Simulation summary

| Compound | Space group | Case | Method | Remark | Result |
|---|---|---|---|---|---|
| AgCuS | P63/mmc | - | PET-OMat-S (machine-learned potential) | without LO-TO splitting | highest optical phonon frequency at Γ 235 cm^-1 |
| tetragonal Ag₂In₄Ti | #123 | - | PBEsol | - | single-crystal elastic constant C33 123.0 GPa; single-crystal elastic constant C44 38.37 GPa; ν_VRH 0.317; longitudinal sound speed in the polycrystalline material 3.924 km/s; isotropic aggregate VS 2.031 km/s; elastic Debye temperature θD 246.8 K |
| trigonal GeMgO₆Sc₂ | #164 | - | LDA | doubtful: the gap is so narrow that the bands may be crossed or inverted | calculated E_gap 0.1 eV |
| rhombohedral Be₄CdS₂Se₃ | #160 | - | PBEsol | - | lowest q = 0 optical phonon frequency ν_opt (minus sign if imaginary) 43.56 cm^-1; average ε∞ 6.104; long-wavelength refractive index n∞ averaged over polarisation directions 2.471; optical birefringence (extraordinary minus ordinary) 0.070 |
| tetragonal AuBa₄Zn | #123 | - | HSE06 | - | DOS within ~0.2 eV of EF 0.930 states/eV per atom; VRH shear modulus G 9.80 GPa; Hill-averaged Young's modulus 24.34 GPa; single-crystal elastic constant C11 36.90 GPa; single-crystal elastic constant C12 7.84 GPa; single-crystal elastic constant C13 6.81 GPa |
| orthorhombic ordered ScSi₀.₅Ge₀.₅ | #38 | applied [010]–[001] shear of +2.25% | N12-SX | - | calculated E_gap 0.0 eV |
| InGaSe2 | I4/mcm | on the lattice of InGaTe2 | LDA | doubtful | lowest q = 0 optical phonon frequency ν_opt (minus sign if imaginary) -45.72 cm^-1 |
| orthorhombic NbPt₂Rh₂VZn₂ | #21 | - | r2SCAN | - | E_form -0.6 eV atom⁻¹ |
| L12 Co₃Ti | - | biaxial ε∥ = +1.2%, (110) plane | LAK | doubtful | total magnetic moment per atom 0.7 μ_B/atom |
| orthorhombic AlGaN₃Sc | #44 | biaxial ε∥ = -2%, (001) plane | r2SCAN | - | unit-cell parameter a 2.944 Å; cell length b 4.265 Å; cell length c 9.069 Å; mass per unit volume 5.358 g cm⁻³; average nearest-neighbor distance 2.049 Å; minimum first-shell coordination distance d_min of N 2.012 Å |
| monoclinic Nb₂O₈SrTi | #12 | - | PBEsol | - | static relative permittivity 16 |
| trigonal HgS₂Sn | #156 | - | HSE06 | - | unit-cell parameter a 3.656 Å; cell length c 10.54 Å; mass per unit volume 5.218 g cm⁻³; average nearest-neighbor distance 2.836 Å; minimum first-shell coordination distance d_min of Sn 2.563 Å; longest Sn–X distance (X = first-shell neighbor) 2.563 Å |